| Crystal | Symmetry | Case | Method | Remark | Result | experiment |
|---|---|---|---|---|---|---|
| CdCl2-type CdBr2 | - | - | r2SCAN+D3(BJ) | - | volume per atom 28.9 Å^3/atom | - |
| HfZr2C3 | No. 164 | on the lattice of HfTa2C3 | DFT (PBEsol) | - | nearest-neighbor distance averaged over all atoms 2.242 angstrom; average of the 6 shortest interatomic distances from the Zr site 2.252 angstrom | - |
| ZnTe | F-43m | at 0.5 GPa | GW (G0W0 from PBEsol) | - | calculated direct gap E_g,dir 2.288 eV | ZnTe (zinc blende, F-43m) at ambient pressure: band gap 2.25 eV |
| 3R-CuGaO2 | - | - | DFT (LDA) | doubtful: it includes the strain energy of another functional's geometry | ΔH_f -1.59 eV/atom | - |